formula & symmetry & case & functional & remark & result \\
\hline
GeAsSe & Pnna & $\mathrm{N_{Se}}$ defect & r2SCAN+rVV10 & - & net atomic charge of N from Bader analysis, defect charge state +1 -1.22 e; net atomic charge of N from Bader analysis, defect charge state 0 -1.14 e; net atomic charge of N from Bader analysis, defect charge state -1 -1.39 e \\
gaseous LaCl3(OH2)⁻ & - & doublet, anion of: aquatrichlorolanthanum & ωB97X-D3(BJ) & - & net Hirshfeld charge on the La atom 0.21 e; algebraically smallest Hirshfeld charge of an individual chlorine atom -0.43 e; most positive Cl net atomic charge by Hirshfeld partitioning -0.41 e; Hirshfeld charge on the aqua ligand 0.05 e; Hirshfeld spin population on the La atom 0.94; min. Hirshfeld spin on one Cl atom 0.01 \\
gaseous YCl3(CO) & - & name: carbonyltrichloroyttrium & ωB97X-D3(BJ) & - & central atom–ligand distance d(Y–Cl) 2.444 angstrom; Y-C internuclear distance 2.623 angstrom; θ$_{min}$(C–Y–Cl) 91 degrees; maximum C-Y-Cl angle 92 degrees; Cl–Y–Cl valence angle 120 degrees \\
copper (Cu) & Fm$\bar{3}$m & atomic chlorine adsorbed on the (111) surface, non-reconstructed (557) slab, terraces 12.4 Å across, Cl at the (100)-type close-packed step, line density 1/(7.6 Å), Cl–Cu bonds: 2 to the step edge & PBEsol & not checked against measurements & energy relative to the most stable terrace site -0.31 eV \\
gas-phase reaction Ti(OMe)4 + H2O → Ti(OH)(OMe)3 + MeOH & - & - & CCSD(T)//PBE0-D3(BJ) & not checked against measurements; the saddle lies below the separated products; the barrier from the reactants' complex may be much higher & enthalpy of activation at 298 K (one step, relative to separated reactants) 5.7 kJ mol⁻¹ \\
gas-phase reaction Sc(OEt)3 → ScH(OEt)2 + MeCHO & - & - & ωB97M-V//PBE0-D3(BJ) & not checked against measurements; the saddle lies below the separated products & one-step activation enthalpy at 298 K 142.6 kJ mol⁻¹; ΔG‡ (298 K, 1 bar), one step 150 kJ mol⁻¹; ΔG‡ (500 K, 1 bar), one step 154 kJ mol⁻¹; ΔG‡ (700 K, 1 bar), one step 157 kJ mol⁻¹ \\
4H-silicon carbide & - & $\mathrm{H_{i}}$-$\mathrm{Cl_{C}}$ pair, 4H polytype, charge +2, Cs symmetry, local vibrational mode: the 2nd highest of 3, a bend or wag of H across its bond to Si & PBEsol at r2SCAN's lattice & the structure may be metastable in r2SCAN & ω$_{harm}$ 1352 cm^-1 \\
amorphous indium gallium zinc oxide with an atomic ratio of In:Ga:Zn = 1:3:2 & - & 12 O atoms (those within 4 Å of the defect) at interstitial H (charge -1; as H on metal; nearest metals Ga at 1.6 Å, Zn at 2.0 Å, Ga at 2.6 Å, Ga at 2.9 Å and Ga at 3.0 Å) & r2SCAN & not checked against measurements; a learned potential made the glass; usually not the lowest form at this charge; without the cell's charged background, about 0.2 eV higher per unit of positive charge & mean initial-state chemical shift in O 1s binding energy with respect to the same sites in the defect-free host -0.10 eV \\
bare m-HfO$_2$($\bar{1}$11) & - & band of the skeletal bend at N bonded to two C and two Hf (mixed with the rock of CH3 bonded to N; the higher in wavenumber of 2 such; one mode per cell) at the reacting site after the step SiMe3(NMe2) → SiMe3* + NMe2*, cell area 1.3 nm² & rev-vdW-DF2 & such values missed their lab check in r2SCAN+rVV10; the product may have lower forms & harmonic vibrational wavenumber ν̃ 528 cm^-1 \\
an isolated pair of neutral Ge and Sr atoms & - & lowest electronic state found, spin-unrestricted & scalar-relativistic CCSD(T) & unlike r2SCAN's & N↑ − N↓ at 0.7 Å separation 0.00 \\
cubic diamond (carbon) & - & $\mathrm{N_{i}}$ defect & DD-RSH-CAM & - & nearest-neighbor N-C distance (charge state +1) 1.25 angstrom; nearest-neighbor N-C distance (charge state 0) 1.26 angstrom; nearest-neighbor N-C distance (charge state -1) 1.27 angstrom \\
Sn-doped polar orthorhombic HfO$_2$ (Pca2₁) with Sn on 3.12% of cation sites & - & cell relaxed to zero stress, single Hf$_{31}$SnO$_{64}$ SQS, all units switched together through Pbcm, oxygen penetrating the cation planes & r2SCAN & not checked against measurements & polarization switching barrier 181.4 meV per formula unit; total energy change on polarization reversal with the dopant configuration frozen 0.1 meV per formula unit; P$_s$ = ΔP/2 along the c axis 70.2 μC cm⁻² \\